Simulation summary

## InOBr on SnS
r2SCAN+rVV10 with HSE06 band edges results
remark: this method failed a lab check: barrier for holes
valence band offset of SnS with respect to InOBr: 2.79 eV

## bilayer with BiClTe on top of GeS
r2SCAN+rVV10 with HSE06 band edges results
remark: this method failed a lab check: barrier for holes
valence band offset of GeS with respect to BiClTe: 0.488 eV

## bilayer with PtTe2 on top of GeSe
r2SCAN+rVV10 with HSE06 band edges results
remark: this method failed a lab check: barrier for holes
valence band offset of GeSe with respect to PtTe2: -0.446 eV

## HfSe2 on Mo0.5W0.5S2
r2SCAN+rVV10 with HSE06 band edges results
remark: this method failed a lab check: barrier for holes
valence band offset of Mo0.5W0.5S2 with respect to HfSe2: -0.181 eV

## bilayer with GeS on top of Bi2Te2Se
r2SCAN+rVV10 with HSE06 band edges results
remark: this method failed a lab check: barrier for holes
valence band offset of Bi2Te2Se with respect to GeS: -0.139 eV

## ScOBr on GeS
r2SCAN+rVV10 with HSE06 band edges results
remark: this method failed a lab check: barrier for holes
valence band offset of GeS with respect to ScOBr: 2.67 eV

## In2Se3-tet on Mo0.5W0.5Te2
r2SCAN+rVV10 with HSE06 band edges results
remark: this method failed a lab check: barrier for holes
valence band offset of Mo0.5W0.5Te2 with respect to In2Se3-tet: 0.549 eV

## WSi2N4 on GaSe
r2SCAN+rVV10 with HSE06 band edges results
remark: this method failed a lab check: barrier for holes
valence band offset of GaSe with respect to WSi2N4: -0.625 eV